{"compound": "SiMo4Ge7", "space_group": "Pm", "system": "+0.5% biaxial strain in the (001) plane", "method": "r2SCAN meta-GGA", "volume [Å³/atom]": 15.7}
{"compound": "WReS2Te2", "space_group": "P-6m2, hexagonal", "method": "DFT-LDA", "remark": "doubtful: it includes the strain energy of another functional's geometry", "energy of formation [eV/atom]": -0.22}